r2SCAN+rVV10 gives K₆GaBi₃ [P2₁/m] a shortest Ga–Bi distance of 2.66 Å, a NN K–K separation of 3.50 Å, a shortest K–Bi distance of 3.52 Å and a shortest K–Ga distance of 3.61 Å. r2SCAN gives Hf2MnFe [Fm-3m] an average QTAIM atomic volume of Hf of 15.8 Å^3, an average QTAIM atomic volume of Mn of 18.2 Å^3 and an average QTAIM atomic volume of Fe of 18.7 Å^3.